Computed values

wurtzite GaAs, (10-10) slab, 10.4 Å slab; HSE06@PBE; electron affinity 3.63 eV [experiment: GaAs (F-43m): electron affinity 4.07 eV (p-type)]
MgCdSe2 (R3m), (11-20) slab, 6.5 Å slab; DFT (r2SCAN); electron affinity 3.60 eV
NaNCO (R3m), (11-20) surface, 3.5 Å film; DFT-PBE; electron affinity 1.64 eV
rhombohedral CrBr3, sheet, 2L; hybrid DFT (HSE06); electron affinity 4.51 eV
GeSSe (P3m1), sheet, layer number N = 1; DFT (LDA) (remark: doubtful); electron affinity 5.71 eV
tetragonal HfO2, (100) slab, 8.9 Å slab; DFT-PBEsol; electron affinity 1.88 eV [experiment: HfO2 (phase not stated): electron affinity 2.7 eV]
zinc-blende CdS, (110) slab, 14.4 Å slab; DFT-PBEsol; electron affinity 4.56 eV [experiment: CdS (P63mc): electron affinity 4.5 eV (n-type)]
SiGeO4 (P21), (100) slab, 4.4 Å slab; DFT (LDA); electron affinity 4.63 eV
CrGaS2Br2 (Pmm2), sheet, 2L; DFT (LDA); electron affinity 5.74 eV
rock-salt AlN, (110) slab, 10.1 Å slab; PBE+D4; electron affinity 3.58 eV [experiment: AlN (P63mc): electron affinity 1.9 eV]
wurtzite SiGe (P63mc), (10-10) slab, H-capped slab of thickness 6.8 Å; DFT-PBE; electron affinity 3.51 eV
MgCd3O4 (Cm), (010) slab, 5.3 Å slab; DFT-PBE; electron affinity 4.48 eV